| compound | system | method | remark | result |
|---|---|---|---|---|
| pristine (010) facet of β-phase Ga2O3 | surface O atom (bonded to 4 Ga; 1.6 Å below the adsorbate-free surface's top heavy atom) beside reacted EtSH (split into C2H5S (on Ga) and H (on O)), surface coverage 0.73 nm⁻² | r²SCAN+rVV10 | the surface is metastable, as it has a lower form; other products may be lower | shortest O–Ga bond length 1.92 Å; maximum O–Ga bond length 2.12 Å |
| pristine surface of amorphous InGaZnO4 | surface O atom (bonded to 2 Ga, and to In of the adsorbate; 0.3 Å below the adsorbate-free surface's top heavy atom) beside intact adsorbed (3-dimethylaminopropyl)dimethylindium, surface coverage 0.86 nm⁻² | r²SCAN+rVV10 | one small patch, and a learned potential made the glass; partly dissociated, with a bond stretched by over 18%; at best metastable, as a reacted form is lower | shortest O–Ga bond length 1.82 Å; maximum O–Ga bond length 2.06 Å; bond length between surface O and adsorbate In 2.09 Å |